We ran optB88-vdW on RuPt in P-6m2 and found that its density of states within about 0.2 eV of the Fermi level is 1.456 states/eV per atom and its mean Fermi velocity is 3.461 10⁵ m/s. We ran r2SCAN meta-GGA on RuPdTiSi₆ (ruthenium palladium titanium silicide) in P3m1 and found that its density of states within about 0.2 eV of the Fermi level is 0.433 states/eV per atom. When TlCuMnN₂ (thallium copper manganese nitride) in P4̄m2 is calculated with r2SCAN meta-GGA, the density of states within about 0.2 eV of the Fermi level is 0.346 states/eV per atom, the spin polarisation near the Fermi level is 46.59 % and the largest spin moment on one atom is 3.029 μB. When AlTaS₄ (aluminum tantalum sulfide) in Cmmm is calculated with PBE+rVV10L, the density of states within about 0.2 eV of the Fermi level is 0.157 states/eV per atom. We ran GGA-PBEsol on Nb₂CSn MAX phase in P6₃/mmc and found that its density of states within about 0.2 eV of the Fermi level is 0.438 states/eV per atom. When Zr2Ni2Ge3Si in Pm is calculated with PW91, the density of states within about 0.2 eV of the Fermi level is 0.311 states/eV per atom. When Sr₂N (strontium nitride) in R3̄m is calculated with LDA (VWN), the density of states within about 0.2 eV of the Fermi level is 0.331 states/eV per atom and the mean Fermi velocity is 4.561 10⁵ m/s. When WNbC₂ (tungsten niobium carbide) in R3̄m is calculated with rev-vdW-DF2, the density of states within about 0.2 eV of the Fermi level is 0.427 states/eV per atom and the mean Fermi velocity is 6.837 10⁵ m/s. We ran r2SCAN meta-GGA on a free-standing 2D crystal of LiGaTe₂ (lithium gallium telluride) (in the InGaTe₂ lattice) and found that its density of states within about 0.2 eV of the Fermi level is 0.760 states/eV per atom. We ran LDA (VWN) on intermetallic Ta₂WMo₂ in Fmmm (+1.6% axial strain in the [001] direction) and found that its density of states within about 0.2 eV of the Fermi level is 0.547 states/eV per atom. We ran GGA-PBE on CdCu₃O₄ (cadmium copper oxide) in Pm and found that its density of states within about 0.2 eV of the Fermi level is 0.812 states/eV per atom. When TaCrMoC3 in P3m1 (+1% biaxial strain in the (0001) plane) is calculated with r2SCAN meta-GGA, the density of states within about 0.2 eV of the Fermi level is 0.449 states/eV per atom, the spin polarisation near the Fermi level is 13.50 % and the largest spin moment on one atom is 2.050 μB. We ran optB88-vdW on Pb₃Si₇ (lead silicide) in I4̄m2 and found that its density of states within about 0.2 eV of the Fermi level is 0.330 states/eV per atom. When PtPdNi₂Ge₄ (platinum palladium nickel germanide) in Pm is calculated with GGA-PBEsol (remark: doubtful: the average over energy may be far from the value at the Fermi level itself, and can even change the other way), the density of states within about 0.2 eV of the Fermi level is 0.290 states/eV per atom. We ran GGA-PBEsol on ZrN (zirconium nitride) in P6₃/mmc (-1% axial strain in the [11̄00] direction) and found that its density of states within about 0.2 eV of the Fermi level is 0.278 states/eV per atom. When La₂NiAlO₆ (lanthanum nickel aluminum oxide) in P4/mmm is calculated with GGA-PBE, the density of states within about 0.2 eV of the Fermi level is 0.100 states/eV per atom and the spin polarisation near the Fermi level is 2.42 %.